According to r2SCAN+rVV10 with HSE06 band edges, a Ti-for-Ge substitution in triclinic ordered GeSe0.25S0.75 (space group P-1, triclinic) (an ordered alloy, on the 2i site with 3 S neighbours at a mean 2.44 Å) (remark: such peaks were too low in GaN; this method missed its lab check on levels) has an emission peak energy for radiative electron capture in charge state +1 of 0.78 eV.

At the r2SCAN with HSE06 band edges level, a Re-for-Zn substitution in zinc blende ZnS (remark: such peaks were too low in GaN) shows a PL peak position for radiative hole capture by the 0 charge state of 1.96 eV.

At the r2SCAN+rVV10 with HSE06 band edges level, interstitial Ta in Al4Sb3As (space group P-43m) (an ordered alloy) (remark: a lower state may be missing; such peaks were too low in GaN) shows a PL peak position for radiative hole capture by the +1 charge state of 0.73 eV.

At the r2SCAN+rVV10 with HSE06 band edges level, Cu on Sb's site in orthorhombic Sb2Se3 (space group Pnma) (on the 4c site with 5 Se neighbours at a mean 2.84 Å) (remark: a charge may not be stable; such peaks were too low in GaN; this method missed its lab check on levels) shows an emission peak energy for radiative electron capture in charge state -1 of 0.52 eV.

According to r2SCAN with HSE06 band edges, a Rh-for-Sr substitution in cubic strontium titanate (space group Pm-3m, cubic) (remark: such peaks were too low in GaN) has an emission peak energy for radiative electron capture in charge state +2 of 1.68 eV.

According to r2SCAN with HSE06 band edges, Si at an interstitial site in cubic ordered Ga0.75Al0.25P (space group P-43m, cubic) (an ordered alloy) (remark: a lower state may be missing; such peaks were too low in GaN) has a PL peak position for radiative hole capture by the +1 charge state of 1.22 eV.

At the r2SCAN with HSE06 band edges level, Ta at an interstitial site in cubic boron nitride (remark: a lower state may be missing; an unsure finite-size correction; the guest may have taken a host atom's site; such peaks were too low in GaN) shows an emission peak energy for radiative electron capture in charge state +3 of 3.06 eV.

At the r2SCAN with HSE06 band edges + a polaron self-interaction correction level, a Sc-for-Ge substitution in tetragonal germanium dioxide (remark: such peaks were too low in GaN; this method missed its lab check on levels) shows an emission peak energy for radiative electron capture in charge state 0 of 2.04 eV.

According to r2SCAN+rVV10 with HSE06 band edges, a Co-for-Ge substitution in cristobalite-like germanium diselenide (space group I-42d, tetragonal) (remark: such peaks were too low in GaN; this method missed its lab check on levels) has a PL peak position for radiative hole capture by the -2 charge state of 1.31 eV.

At the r2SCAN with HSE06 band edges level, interstitial Pt in ZrSiO4 (space group I41/amd) (remark: a lower state may be missing; a charge may not be stable; such peaks were too low in GaN) shows an emission peak energy for radiative electron capture in charge state +1 of 1.99 eV.

According to r2SCAN with HSE06 band edges + a polaron self-interaction correction, N on Se's site in MgZn3Se4 (space group P-43m) (an ordered alloy) (remark: such peaks were too low in GaN; this method missed its lab check on levels) has an emission peak energy for radiative electron capture in charge state 0 of 1.61 eV.

According to r2SCAN with HSE06 band edges, a vanadium-for-Ti substitution in rhombohedral ordered PbZr0.5Ti0.5O3 (space group R3m, rhombohedral) (remark: such peaks were too low in GaN; this method missed its lab check on levels) has a PL peak position for radiative hole capture by the 0 charge state of 1.11 eV.

At the r2SCAN with HSE06 band edges level, a C-for-Al substitution in tetragonal ordered In0.5Al0.5P (space group P-4m2, tetragonal) (remark: such peaks were too low in GaN; this method missed its lab check on levels) shows a PL peak position for radiative hole capture by the 0 charge state of 0.63 eV.

At the r2SCAN with HSE06 band edges level, an Er-for-C substitution in orthorhombic silicon carbodiimide nitride (Si2CN4) (space group Aea2, orthorhombic) (remark: the carriers may be the host's own; such peaks were too low in GaN; this method missed its lab check on levels) shows an emission peak energy for radiative electron capture in charge state 0 of 1.71 eV.